How well do first-principles methods describe NiAs-type NiPo?

### Lattice constant a
| source | value | notes |
|---|---|---|
| DFT-r2SCAN | 4.165 Å | calculated |
| lab | 3.973 Å | NiAs type |
| lab | 3.95 Å | NiAs type, 298 K |

### Lattice constant c
| source | value | notes |
|---|---|---|
| DFT-r2SCAN | 5.353 Å | calculated |
| lab | 5.662 Å | NiAs type |